Computed values

We ran DFT-r2SCAN on the (110) surface of MgHf2In3 (Cmmm, orthorhombic) (terminated by a half-occupied layer of In over In and Hf) and found that its vertical relaxation of surface indium (negative towards the centre of the slab) is -0.10 Å. We ran HSE06 on a learned potential's paths on V_Al migration in alumotantite (AlTaO4) (ion charge: 3, path: the easiest) and found that its migration energy ΔEm is 1.73 eV. We ran DFT-r2SCAN on the (001) surface of SrPb (Cmcm, orthorhombic) (terminated by SrPb over SrPb) and found that its vertical relaxation of surface strontium (negative towards the centre of the slab) is 0.15 Å and its vertical relaxation of surface lead (negative towards the centre of the slab) is 0.22 Å. We ran r²SCAN+rVV10 on LiBH4·H2O (P21/c, monoclinic) and found that its dNN(H–O) is 0.97 Å, its dNN(H–B) is 1.22 Å and its dNN(Li–H) is 1.96 Å.